DFT results

Pt3Ta2Hf3 (P6_3/mcm, #193)
functional: DFT-PBE
formation energy from the elements: -0.8 eV per atom

Ga2Rh3La (P6/mmm, #191)
functional: DFT (r2SCAN)
formation energy from the elements: -0.9 eV per atom

SiNH6I (Pmn2_1, #31)
functional: r²SCAN+D4
formation energy from the elements: -0.3 eV per atom

Au4Gd3Ge4 (Immm, #71)
functional: DFT (r2SCAN)
formation energy from the elements: -0.7 eV per atom

VCrLi2O4 (P2/m, #10)
functional: r²SCAN+U
formation energy from the elements: -2.4 eV per atom

Ba2BiPaO6 (Fm-3m)
functional: DFT (r2SCAN)
formation energy from the elements: -2.9 eV per atom

Cs3Ni2O5 (Cm)
functional: r²SCAN+rVV10
formation energy from the elements: -1.2 eV per atom

Ho3NSe3 (C2/c, #15)
functional: DFT (r2SCAN)
formation energy from the elements: -2.2 eV per atom

YLiO2 (R-3m, #166)
functional: hybrid DFT (HSE06)
formation energy from the elements: -2.9 eV per atom

Cu3ScS3 (R-3)
functional: r²SCAN+rVV10
formation energy from the elements: -0.9 eV per atom

FeSrSi2O6 (Cmcm, #63)
functional: r²SCAN+U
formation energy from the elements: -2.9 eV per atom

Ti2SeS5 (Pm)
functional: hybrid DFT (HSE06)
formation energy from the elements: -1.1 eV per atom

LaGdAu (Amm2)
functional: DFT (r2SCAN)
formation energy from the elements: -0.6 eV per atom

YO2H2F (P-1, #2)
functional: r²SCAN+rVV10
formation energy from the elements: -2.7 eV per atom

CaCuAs (P63/mmc)
functional: r²SCAN+rVV10
formation energy from the elements: -0.9 eV per atom

IrTa8 (R-3, #148)
functional: DFT (r2SCAN)
formation energy from the elements: -0.2 eV per atom

VCoO3F (P2_1/m, #11)
functional: r²SCAN+U
formation energy from the elements: -2.2 eV per atom

VLiS2 (R-3m, #166)
functional: DFT (r2SCAN)
formation energy from the elements: -1.4 eV per atom

YC7I2 (C2/m, #12)
functional: DFT (r2SCAN)
formation energy from the elements: -0.4 eV per atom

NiRbBr3 (P6_3/mmc, #194)
functional: r²SCAN+U+rVV10
formation energy from the elements: -1.2 eV per atom

CsTlF2 (C2/c)
functional: r²SCAN+rVV10
formation energy from the elements: -2.4 eV per atom

Mn4P2Se (I-4m2, #119)
functional: r²SCAN+rVV10
formation energy from the elements: -0.6 eV per atom

CaRbSb (P4/nmm, #129)
functional: DFT (r2SCAN)
formation energy from the elements: -1.0 eV per atom

MnO3H3 (P1, #1)
functional: r²SCAN+rVV10
formation energy from the elements: -1.4 eV per atom
measured: MnO3H3 (amorphous): formation enthalpy -212 kcal/mol (298 K)